{"compound": "Pd4Te", "space_group": "P-421c", "system": "(110) surface, 15.2 Å film", "method": "GGA-PBEsol", "work function [eV]": 4.62}
{"compound": "VTlF2", "system": "thin (11-20)-oriented layer, around 10 Å in thickness, indices relative to the ordered structure's axes, outermost Tl exchanged for Ga", "method": "GGA-PBEsol", "work function [eV]": 3.29}
{"compound": "Ta4Cr", "system": "thin (100)-oriented layer, film thickness ~7 Å, {210}-oriented with respect to the parent cubic axes, V in place of the outermost Ta", "method": "SCAN+rVV10", "remark": "doubtful", "work function [eV]": 3.98}
{"compound": "Ti4CoBi2", "space_group": "I4/mcm, No. 140", "system": "(101) slab, 10.9-Å-thick slab", "method": "HSEsol", "work function [eV]": 3.83}
{"compound": "Sc5ZrIn4", "space_group": "P4/mmm, No. 123", "system": "(110) slab, 9.3-Å-thick slab", "method": "r²SCAN", "work function [eV]": 3.71}
{"compound": "Y3Ag2In", "space_group": "P4/mmm, No. 123", "system": "(110) slab, 5.1-Å-thick slab", "method": "GGA-PBEsol", "work function [eV]": 3.39}
{"compound": "Co5Si", "space_group": "P4/mmm, No. 123", "system": "(101) slab, 7.4-Å-thick slab", "method": "GGA-PBEsol", "work function [eV]": 4.56}
{"compound": "ordered W0.5Mo0.5Pd2", "space_group": "P4/mmm, No. 123", "system": "(101) slab, 10.6-Å-thick slab", "method": "HSE", "work function [eV]": 4.53}
{"compound": "Mo5Ag", "space_group": "P2/m, No. 10", "system": "(100) slab, 8.0-Å-thick slab", "method": "HSE", "work function [eV]": 3.96}
{"compound": "CoPtCuAl5", "system": "(110) film, about 8 Å thick, with In for the outermost Al", "method": "r²SCAN", "work function [eV]": 4.28}
{"compound": "BaRhIrSn2", "space_group": "I-4m2, No. 119", "system": "(100) slab, 4.4-Å-thick slab", "method": "r²SCAN+SOC", "work function [eV]": 3.78}
{"compound": "ordered Ba2.5Ca0.5Mg2", "space_group": "P4/mmm, No. 123", "system": "(101) slab, 12.7-Å-thick slab", "method": "AM05", "work function [eV]": 1.19}
{"compound": "RuNiSi", "system": "(001) film, about 10 Å thick (on the ordered crystal's own axes)", "method": "r²SCAN", "work function [eV]": 4.75}
{"compound": "RuBiAs", "space_group": "P21/c, No. 14", "system": "(010) slab, 12.9-Å-thick slab", "method": "r²SCAN+SOC", "work function [eV]": 4.50}
{"compound": "Ba2PtSi", "space_group": "Amm2", "system": "(010) surface, 10.1 Å film", "method": "r²SCAN", "work function [eV]": 2.65}
{"compound": "Ta5Ru", "space_group": "P4/mmm", "system": "(110) surface, 4.5 Å film", "method": "HSE", "work function [eV]": 4.56}